Calculated properties

r2SCAN+rVV10 run on CaMgBi in I4/mmm finished: density = 5.43 g/cm^3, decomposition energy (negative if stable) = 22 meV atom⁻¹, cohesive energy = 2.92 eV/atom, Fermi-level density of states = 0.19 per eV per atom
r²SCAN run on monoclinic Mn3Pd7 in C2/m, #12 finished: density = 10.17 g/cm^3, decomposition energy (negative if stable) = 8 meV atom⁻¹, cohesive energy = 4.25 eV/atom, Fermi-level density of states = 0.51 per eV per atom